Computed values

- NaAs3Te2 in P-3m1: r2SCAN D_calc 5.47 g/cm³, energy above the convex hull of competing phases 164 meV/atom, cohesive energy E_c 2.51 eV per atom
- orthorhombic Mg2SrSe3 in Cmc21, orthorhombic: r2SCAN, for one domain at 0 K magnitude of the longitudinal piezoelectric coefficient d_33 along c 45.1 pC/N
- hexagonal Bi2CuZr6 in P-62m, hexagonal: isotropic Eliashberg theory in PBEsol superconducting T_c within the isotropic approximation to Eliashberg theory 0.1 K
- monoclinic ZrMnAg2S4 in Pm, monoclinic: r2SCAN+rVV10 E_form -0.97 eV per atom
- rhombohedral GaAcO3 in R-3c, rhombohedral: HSE06 calculated E_g 4.90 eV
- hexagonal niobium diboride in P63/mmc, hexagonal: r2SCAN D_calc 6.03 g/cm³, energy above the convex hull of competing phases 496 meV/atom, cohesive energy E_c 6.53 eV per atom, N(E_F) 0.48 per eV per atom [experiment: NbB2 (P6/mmm): cohesive energy = 480.3 kcal/mol (derived from formation enthalpy at 298 K); NbB2 (hexagonal, P6/mmm): density = 6.98 g/cm³]
- orthorhombic TiSb2O5 in Imm2, orthorhombic: r2SCAN+rVV10 D_calc 5.98 g/cm³, energy above the convex hull of competing phases 121 meV/atom, cohesive energy E_c 5.15 eV per atom
- hexagonal WBeN2 in P63mc, hexagonal: r2SCAN E_form -0.91 eV per atom